Within HSE06 (partly with r2SCAN force constants) + T-matrix and Boltzmann transport, an O interstitial in 3C-SiC in F-43m (neutral, 1e20 defects/cm³, 300 K, relaxation-time approximation) (remark: the same calculation in r2SCAN missed its lab check; from a small supercell, whose images affect the defect strongly; rough, as an atom is too loosely held to be harmonic) is found to have a phonon frequency (below which 50% of the heat is carried) of 4.0 THz and a phonon mean free path (below which 50% of the heat is carried) of 700 nm.
The reaction Si-H* + MoCl5 → Si-Cl* + MoHCl4 at a full inhibitor layer of butylphosphonic acid (bound by BuPO3H2 + H* → PC4H10O3* + H2; 5.1 per nm²), less one molecule per cell, on 2×1-reconstructed Si(100) with both atoms of each dimer terminated by one H apiece (1.18 nm² cell, gas at 10 Pa) was studied in transition-state theory on rev-vdW-DF2//r2SCAN+rVV10 (remark: not checked against measurements; a structure isn't fully relaxed; from a constrained structure, not a true saddle; with estimated vibrations), where its log10 of the net rate per site in s⁻¹, ignoring competing reactions (250 °C) equals -17.9, its log10 of the net rate per site in s⁻¹, ignoring competing reactions (400 °C) equals -14.0 and its log10 of the net rate per site in s⁻¹, ignoring competing reactions (550 °C) equals -11.5.